Calculated properties

ZrTiW4Mo6 (space group C2/m) by PBEsol => calculated bandgap 0.00 eV